1. H-terminated Si(001)-(2×1) under −1.5% in-plane strain, reaction Si3H8(g) + H* → SiH3* + Si2H6(g) (exchange with a surface group; the molecule's Si atom gives one of its own H atoms to the leaving group, and takes the surface's) at a surface Si atom, 2.29 nm² cell: transition-state theory on r2SCAN+rVV10 (remark: not checked against measurements; a higher saddle may lie on the way) log10(rate/s⁻¹) per free site from the gas at 1 Torr, 400 °C -10.5, log10(rate/s⁻¹) per free site from the gas at 1 Torr, 600 °C -7.7, log10(rate/s⁻¹) per free site from the gas at 1 Torr, 800 °C -5.9, log10(rate/s⁻¹) per free site from the gas at 1 Torr, 1000 °C -4.7, log10 k_ads→TS (k in s⁻¹) at 400 °C -1.3, log10 k_ads→TS (k in s⁻¹) at 600 °C 2.0